Q: What does r2SCAN+rVV10 with HSE06 band edges give for cubic CdS(110) grown on cubic BaZrO<sub>3</sub>(110)?
A: The valence-band edge of CdS above that of BaZrO<sub>3</sub> is 1.28 eV and the conduction-band edge of CdS above that of BaZrO<sub>3</sub> is -1.29 eV.

Q: What does r2SCAN+rVV10 with HSE06 band edges give for orthorhombic CaTiO<sub>3</sub>(100) grown on wolframite-type InNbO<sub>4</sub>(110)?
A: The valence-band edge of CaTiO<sub>3</sub> above that of InNbO<sub>4</sub> is 0.00477 eV and the conduction-band edge of CaTiO<sub>3</sub> above that of InNbO<sub>4</sub> is -0.938 eV.

Task: estimate the r2SCAN+rVV10 with HSE06 band edges result for cubic SrF<sub>2</sub>(111) grown on cubic ZrO<sub>2</sub>(111).
Answer: valence-band edge of SrF<sub>2</sub> above that of ZrO<sub>2</sub> -2.51 eV and conduction-band edge of SrF<sub>2</sub> above that of ZrO<sub>2</sub> 1.57 eV

Q: What does r2SCAN+rVV10 with HSE06 band edges give for cubic NaF(100) grown on hexagonal Al<sub>4</sub>SiC<sub>4</sub>(10-10)?
A: The valence-band edge of NaF above that of Al<sub>4</sub>SiC<sub>4</sub> is -6.51 eV and the conduction-band edge of NaF above that of Al<sub>4</sub>SiC<sub>4</sub> is 0.392 eV.

Task: estimate the r2SCAN+rVV10 with HSE06 band edges result for cubic LiCl(100) grown on trigonal SrZn<sub>2</sub>P<sub>2</sub>(0001).
Answer: valence-band edge of LiCl above that of SrZn<sub>2</sub>P<sub>2</sub> -3.47 eV and conduction-band edge of LiCl above that of SrZn<sub>2</sub>P<sub>2</sub> 2.98 eV

Q: What does r2SCAN+rVV10 with HSE06 band edges give for orthorhombic PtF<sub>4</sub>(010) grown on SnSe(100) [Pnma]?
A: The valence-band edge of PtF<sub>4</sub> above that of SnSe is -2.51 eV and the conduction-band edge of PtF<sub>4</sub> above that of SnSe is -0.188 eV.

Task: estimate the r2SCAN+rVV10 with HSE06 band edges result for cubic MnO(100) grown on cubic GaN(100).
Answer: valence-band edge of MnO above that of GaN -0.266 eV and conduction-band edge of MnO above that of GaN -0.260 eV

Q: What does r2SCAN+rVV10 with HSE06 band edges give for cubic CdS(110) grown on cubic Cu<sub>3</sub>NbSe<sub>4</sub>(110)?
A: The valence-band edge of CdS above that of Cu<sub>3</sub>NbSe<sub>4</sub> is -1.14 eV and the conduction-band edge of CdS above that of Cu<sub>3</sub>NbSe<sub>4</sub> is -1.18 eV.

Q: What does r2SCAN+rVV10 with HSE06 band edges give for NaCl-type LiI(100) grown on tetragonal AlInAs<sub>2</sub>(001) [zincblende (100)]?
A: The valence-band edge of LiI above that of AlInAs<sub>2</sub> is -1.36 eV and the conduction-band edge of LiI above that of AlInAs<sub>2</sub> is 2.20 eV.

Q: What does r2SCAN+rVV10 with HSE06 band edges give for B1 KF(100) grown on cubic ZnTe(100)?
A: The valence-band edge of KF above that of ZnTe is -5.33 eV and the conduction-band edge of KF above that of ZnTe is 1.04 eV.

Task: estimate the r2SCAN+rVV10 with HSE06 band edges result for trigonal La<sub>2</sub>O<sub>3</sub>(0001) grown on orthorhombic perovskite BaTiO<sub>3</sub>(100).
Answer: valence-band edge of La<sub>2</sub>O<sub>3</sub> above that of BaTiO<sub>3</sub> -0.248 eV and conduction-band edge of La<sub>2</sub>O<sub>3</sub> above that of BaTiO<sub>3</sub> 1.51 eV

Q: What does r2SCAN+rVV10 with HSE06 band edges give for P-3m1 MgCl2(0001) on P-3m1 CaZn2P2(0001)?
A: The valence-band edge of MgCl<sub>2</sub> above that of CaZn<sub>2</sub>P<sub>2</sub> is -4.40 eV and the conduction-band edge of MgCl<sub>2</sub> above that of CaZn<sub>2</sub>P<sub>2</sub> is 1.10 eV.

Task: estimate the r2SCAN+rVV10 with HSE06 band edges result for tetragonal PbF<sub>4</sub>(001) grown on B1 MgO(100).
Answer: valence-band edge of PbF<sub>4</sub> above that of MgO -2.93 eV and conduction-band edge of PbF<sub>4</sub> above that of MgO -5.87 eV

Task: estimate the r2SCAN+rVV10 with HSE06 band edges result for rhombohedral Ga<sub>2</sub>O<sub>3</sub>(0001) grown on trigonal Mg<sub>4</sub>Ta<sub>2</sub>O<sub>9</sub>(0001).
Answer: valence-band edge of Ga<sub>2</sub>O<sub>3</sub> above that of Mg<sub>4</sub>Ta<sub>2</sub>O<sub>9</sub> 0.527 eV and conduction-band edge of Ga<sub>2</sub>O<sub>3</sub> above that of Mg<sub>4</sub>Ta<sub>2</sub>O<sub>9</sub> -0.726 eV

Task: estimate the r2SCAN+rVV10 with HSE06 band edges result for P63/mmc BN(0001) on Pnma GeS(100).
Answer: valence-band edge of BN above that of GeS -1.57 eV and conduction-band edge of BN above that of GeS 2.26 eV

Task: estimate the r2SCAN+rVV10 with HSE06 band edges result for tetragonal SnO<sub>2</sub>(101) grown on high-temperature BaGeO<sub>3</sub>(001).
Answer: valence-band edge of SnO<sub>2</sub> above that of BaGeO<sub>3</sub> 0.646 eV and conduction-band edge of SnO<sub>2</sub> above that of BaGeO<sub>3</sub> -2.01 eV

Task: estimate the r2SCAN+rVV10 with HSE06 band edges result for cubic NaBr(100) grown on tetragonal LaOBr(001).
Answer: valence-band edge of NaBr above that of LaOBr 0.390 eV and conduction-band edge of NaBr above that of LaOBr 0.703 eV

Q: What does r2SCAN+rVV10 with HSE06 band edges give for tetragonal PbClF(001) grown on orthorhombic Sr<sub>3</sub>Sn<sub>2</sub>O<sub>7</sub>(100)?
A: The valence-band edge of PbClF above that of Sr<sub>3</sub>Sn<sub>2</sub>O<sub>7</sub> is -1.64 eV and the conduction-band edge of PbClF above that of Sr<sub>3</sub>Sn<sub>2</sub>O<sub>7</sub> is -1.48 eV.

Task: estimate the r2SCAN+rVV10 with HSE06 band edges result for tetragonal InGaSb<sub>2</sub>(100) [zincblende (110)] grown on orthorhombic YF<sub>3</sub>(010).
Answer: valence-band edge of InGaSb<sub>2</sub> above that of YF<sub>3</sub> 6.48 eV and conduction-band edge of InGaSb<sub>2</sub> above that of YF<sub>3</sub> -3.72 eV

Task: estimate the r2SCAN+rVV10 with HSE06 band edges result for Fm-3m RbF(100) on Cmc21 Rb2Se3(010).
Answer: valence-band edge of RbF above that of Rb<sub>2</sub>Se<sub>3</sub> -3.53 eV and conduction-band edge of RbF above that of Rb<sub>2</sub>Se<sub>3</sub> 2.67 eV

Q: What does r2SCAN+rVV10 with HSE06 band edges give for B1 MgO(100) grown on tetragonal LaOF(100), fit 2?
A: The valence-band edge of MgO above that of LaOF is 0.431 eV and the conduction-band edge of MgO above that of LaOF is 0.730 eV.

Q: What does r2SCAN+rVV10 with HSE06 band edges give for orthorhombic AlGaN<sub>2</sub>(010) [wurtzite (10-10)] grown on hexagonal ZnO(10-10)?
A: The valence-band edge of AlGaN<sub>2</sub> above that of ZnO is 0.304 eV and the conduction-band edge of AlGaN<sub>2</sub> above that of ZnO is 2.17 eV.

Task: estimate the r2SCAN+rVV10 with HSE06 band edges result for B1 LiF(100) grown on tetragonal MgAs<sub>4</sub>(101).
Answer: valence-band edge of LiF above that of MgAs<sub>4</sub> -5.60 eV and conduction-band edge of LiF above that of MgAs<sub>4</sub> 4.85 eV

Q: What does r2SCAN+rVV10 with HSE06 band edges give for rhombohedral RbHoO<sub>2</sub>(0001) grown on t-HfO<sub>2</sub>(101) (remark: 4f levels left out)?
A: The valence-band edge of RbHoO<sub>2</sub> above that of HfO<sub>2</sub> is 5.04 eV and the conduction-band edge of RbHoO<sub>2</sub> above that of HfO<sub>2</sub> is 3.80 eV.